Y8As3PSe3 in R-3m, no. 166 by r²SCAN+rVV10 => Y–P nearest-neighbor distance 2.79 Å, Y–As nearest-neighbor distance 2.82 Å, Y–Se nearest-neighbor distance 2.90 Å
Au12Zn3In in P4/mmm, no. 123 by r2SCAN => Au–Zn nearest-neighbor distance 2.84 Å, Au–Au nearest-neighbor distance 2.85 Å, Au–In nearest-neighbor distance 2.91 Å